PBE gives AuCrS₂ in R3̄m a formation energy of -0.53 eV atom⁻¹.
PBE predicts that RbGd2F7 in Cmmm has a formation energy of -3.82 eV atom⁻¹.
r2SCAN+U predicts that K₃W₄O₁₃ in I4/mmm has a formation energy of -2.23 eV atom⁻¹.
r2SCAN+U predicts that CoB2O4 in Pc has a formation energy of -2.26 eV atom⁻¹.
r²SCAN predicts that CaThF₆ in Cmme has a formation energy of -4.31 eV atom⁻¹.
r2SCAN+rVV10 gives LaSbAs in C2/m a formation energy of -1.18 eV atom⁻¹.
r²SCAN predicts that LaRhBi in F4̄3m has a formation energy of -0.82 eV atom⁻¹.
r²SCAN gives Hf₂MoGe₂ in P4/mbm a formation energy of -0.66 eV atom⁻¹.
r²SCAN predicts that NbNiOs₂ in P4/mmm has a formation energy of -0.16 eV atom⁻¹.
HSEsol predicts that KLaTe2 in R-3m has a formation energy of -1.69 eV atom⁻¹.
r²SCAN predicts that LaCoNi4 in P6/mmm has a formation energy of -0.14 eV atom⁻¹. When LaCoNi4 (CaCu5 type, P6/mmm) is measured, the formation enthalpy is -147.3 kJ/mol (298 K).
r²SCAN predicts that Cu₃Mn₂O₄F₂ in C2/m has a formation energy of -1.47 eV atom⁻¹.
r2SCAN+rVV10 gives K₂HgI₄ in Fd3̄m a formation energy of -1.06 eV atom⁻¹. In experiments on K2HgI4 (phase not stated), the formation enthalpy is -775 kJ/mol.
PBE predicts that MnGeTe₃ in R3̄ has a formation energy of -0.10 eV atom⁻¹.
r²SCAN predicts that BaYMn₂O₆ in Fm3̄m has a formation energy of -2.66 eV atom⁻¹.
PBE gives KVS₂ in I4̄2d a formation energy of -1.00 eV atom⁻¹.
r²SCAN predicts that CoRh in P6̄m2 has a formation energy of 0.02 eV atom⁻¹.
PBE predicts that NaCoF₃ in Cc has a formation energy of -2.06 eV atom⁻¹.
r2SCAN+D3 predicts that MgF2 in I41/amd has a formation energy of -3.81 eV atom⁻¹. In experiments on MgF2 (P42/mnm), the formation enthalpy is -1124.2 kJ/mol (298 K).
r2SCAN+rVV10 predicts that HfIBr in Pnma has a formation energy of -1.09 eV atom⁻¹.
r²SCAN gives GaAlO₃ in R32 a formation energy of -2.68 eV atom⁻¹.
r2SCAN+U gives Mo₇O(P₂O₇)₆ in Amm2 a formation energy of -2.29 eV atom⁻¹.
PBE predicts that Cu₄TiSe₄ in P4̄3m has a formation energy of -0.49 eV atom⁻¹.
PBE gives cinnabar mercury telluride in P3₁21 a formation energy of -0.12 eV atom⁻¹. Measurements on HgTe (F-43m) find a formation enthalpy of -33.89 kJ/mol, or -0.1756 eV/atom.